DFT results

| compound | case | functional | chlorine-zirconium distance in the transition-state geometry, for the bond that forms [Å] | aluminum-fluorine distance in the transition-state geometry, for the bond that forms [Å] | Al-Cl separation at the saddle point (bond broken in the reaction) [Å] | lower bound on ν‡, the imaginary frequency at the saddle point [cm⁻¹] |
|---|---|---|---|---|---|---|
| β-ZrF4(100) | ligand transfer F* + AlCl(CH3)2 → Cl* + AlF(CH3)2, which hands Cl to a top Zr atom (originally bonded to 6 F; already with 1 Cl in place of as many F), 1.54 nm² cell | r2SCAN+rVV10 | 2.42 | 1.84 | 2.84 | 84 |